DFT results

Q: What does r²SCAN give for cubic NiTi$_3$ [Pm$\bar{3}$n]?
A: The mean atoms-in-molecules (AIM) charge on Ti is 0.69 e and the mean atoms-in-molecules (AIM) charge on Ni is -2.06 e.

Q: What does r2SCAN+U give for ZnNiPdF6 [P-31c]?
A: The mean atoms-in-molecules (AIM) charge on Zn is 1.52 e, the mean atoms-in-molecules (AIM) charge on Ni is 1.49 e, the mean atoms-in-molecules (AIM) charge on Pd is 1.37 e and the mean atoms-in-molecules (AIM) charge on F is -0.73 e.

Q: What does r2SCAN+rVV10 give for orthorhombic Sn$_3$HgCs$_2$Se$_8$ [P2$_1$2$_1$2$_1$]?
A: The mean atoms-in-molecules (AIM) charge on Cs is 0.82 e, the mean atoms-in-molecules (AIM) charge on Hg is 0.37 e, the mean atoms-in-molecules (AIM) charge on Sn is 1.25 e and the mean atoms-in-molecules (AIM) charge on Se is -0.72 e.

Q: What does r²SCAN give for cubic GaAuPdSc [F$\bar{4}$3m]?
A: The mean atoms-in-molecules (AIM) charge on Sc is 1.65 e, the mean atoms-in-molecules (AIM) charge on Pd is -0.82 e, the mean atoms-in-molecules (AIM) charge on Au is -1.14 e and the mean atoms-in-molecules (AIM) charge on Ga is 0.30 e.

Task: estimate the r²SCAN result for C15 Ni$_2$La [Fd$\bar{3}$m].
Answer: mean atoms-in-molecules (AIM) charge on La 1.12 e and mean atoms-in-molecules (AIM) charge on Ni -0.56 e

Q: What does r²SCAN give for MnPdCu14 [Amm2]?
A: The mean atoms-in-molecules (AIM) charge on Mn is 0.74 e, the mean atoms-in-molecules (AIM) charge on Pd is -0.55 e and the mean atoms-in-molecules (AIM) charge on Cu is -0.01 e.

Q: What does r²SCAN give for tetragonal Bi$_2$LuO$_4$I [P4/mmm]?
A: The mean atoms-in-molecules (AIM) charge on Lu is 2.27 e, the mean atoms-in-molecules (AIM) charge on Bi is 1.83 e, the mean atoms-in-molecules (AIM) charge on O is -1.32 e and the mean atoms-in-molecules (AIM) charge on I is -0.65 e.

Task: estimate the r2SCAN+U result for monoclinic RbPuC$_2$O$_6$ [C2/c].
Answer: mean atoms-in-molecules (AIM) charge on Rb 0.90 e, mean atoms-in-molecules (AIM) charge on Pu 2.28 e, mean atoms-in-molecules (AIM) charge on C 2.36 e and mean atoms-in-molecules (AIM) charge on O -1.32 e

Q: What does r2SCAN+rVV10 give for triclinic C$_{17}$H$_{15}$N$_5$O$_2$ [P1]?
A: The mean atoms-in-molecules (AIM) charge on C is 0.30 e, the mean atoms-in-molecules (AIM) charge on H is 0.15 e, the mean atoms-in-molecules (AIM) charge on O is -0.86 e and the mean atoms-in-molecules (AIM) charge on N is -1.12 e.

Q: What does r²SCAN give for KSbO3-type Ir$_3$Bi$_3$O$_{11}$?
A: The mean atoms-in-molecules (AIM) charge on Bi is 2.02 e, the mean atoms-in-molecules (AIM) charge on Ir is 1.84 e and the mean atoms-in-molecules (AIM) charge on O is -1.05 e.

Task: estimate the r²SCAN result for HfCo4Ru [F-43m].
Answer: mean atoms-in-molecules (AIM) charge on Hf 1.65 e, mean atoms-in-molecules (AIM) charge on Co -0.27 e and mean atoms-in-molecules (AIM) charge on Ru -0.59 e

Q: What does r²SCAN give for orthorhombic BiAgOS [Pcca]?
A: The mean atoms-in-molecules (AIM) charge on Ag is 0.32 e, the mean atoms-in-molecules (AIM) charge on Bi is 1.83 e, the mean atoms-in-molecules (AIM) charge on O is -1.24 e and the mean atoms-in-molecules (AIM) charge on S is -0.91 e.

Task: estimate the r2SCAN+U+rVV10 result for hexagonal V$_2$Rb$_3$Br$_9$ [P6$_3$/mmc].
Answer: mean atoms-in-molecules (AIM) charge on Rb 0.87 e, mean atoms-in-molecules (AIM) charge on V 1.62 e and mean atoms-in-molecules (AIM) charge on Br -0.65 e

Q: What does r2SCAN+rVV10 give for tetragonal ordered CsI$_{0.5}$Br$_{3.5}$ [I4/mmm]?
A: The mean atoms-in-molecules (AIM) charge on Cs is 0.90 e, the mean atoms-in-molecules (AIM) charge on I is 0.78 e and the mean atoms-in-molecules (AIM) charge on Br is -0.37 e.

Task: estimate the r2SCAN+rVV10 result for K2U2NpS6 [C2/m].
Answer: mean atoms-in-molecules (AIM) charge on K 0.82 e, mean atoms-in-molecules (AIM) charge on U 2.02 e, mean atoms-in-molecules (AIM) charge on Np 1.89 e and mean atoms-in-molecules (AIM) charge on S -1.26 e

Task: estimate the r²SCAN result for BiScO3 [C2/c].
Answer: mean atoms-in-molecules (AIM) charge on Bi 1.88 e, mean atoms-in-molecules (AIM) charge on Sc 2.11 e and mean atoms-in-molecules (AIM) charge on O -1.33 e

Task: estimate the r²SCAN result for hexagonal IrCoNb [P6$_3$/mmc].
Answer: mean atoms-in-molecules (AIM) charge on Nb 1.41 e, mean atoms-in-molecules (AIM) charge on Co -0.28 e and mean atoms-in-molecules (AIM) charge on Ir -1.13 e

Task: estimate the r²SCAN result for orthorhombic GaPt$_2$Ba [Pmmn].
Answer: mean atoms-in-molecules (AIM) charge on Ba 1.33 e, mean atoms-in-molecules (AIM) charge on Pt -0.94 e and mean atoms-in-molecules (AIM) charge on Ga 0.55 e

Q: What does r²SCAN give for orthorhombic PdRuW [Cmcm]?
A: The mean atoms-in-molecules (AIM) charge on W is 0.81 e, the mean atoms-in-molecules (AIM) charge on Ru is -0.45 e and the mean atoms-in-molecules (AIM) charge on Pd is -0.36 e.

Q: What does r2SCAN+rVV10 give for triclinic C$_8$H$_{20}$I$_4$N$_4$Zn [P$\bar{1}$]?
A: The mean atoms-in-molecules (AIM) charge on N is -1.14 e, the mean atoms-in-molecules (AIM) charge on H is 0.11 e, the mean atoms-in-molecules (AIM) charge on Zn is 1.10 e, the mean atoms-in-molecules (AIM) charge on C is 0.32 e and the mean atoms-in-molecules (AIM) charge on I is -0.33 e.

Task: estimate the r²SCAN result for KDy(SO4)2·H2O [P21/c].
Answer: mean atoms-in-molecules (AIM) charge on K 0.91 e, mean atoms-in-molecules (AIM) charge on Dy 2.35 e, mean atoms-in-molecules (AIM) charge on H 0.64 e, mean atoms-in-molecules (AIM) charge on S 4.10 e and mean atoms-in-molecules (AIM) charge on O -1.41 e

Task: estimate the r²SCAN result for YMg3Cu2 [P63/mmc].
Answer: mean atoms-in-molecules (AIM) charge on Y 1.50 e, mean atoms-in-molecules (AIM) charge on Mg 1.30 e and mean atoms-in-molecules (AIM) charge on Cu -2.70 e

Q: What does r2SCAN+rVV10 give for monoclinic Sn$_3$Pb$_2$SrTe$_6$ [C2/m]?
A: The mean atoms-in-molecules (AIM) charge on Sr is 1.45 e, the mean atoms-in-molecules (AIM) charge on Pb is 0.73 e, the mean atoms-in-molecules (AIM) charge on Sn is 0.75 e and the mean atoms-in-molecules (AIM) charge on Te is -0.86 e.

Q: What does r2SCAN+U give for triclinic InMnF$_4$ [P$\bar{1}$]?
A: The mean atoms-in-molecules (AIM) charge on Mn is 1.66 e, the mean atoms-in-molecules (AIM) charge on In is 1.57 e and the mean atoms-in-molecules (AIM) charge on F is -0.81 e.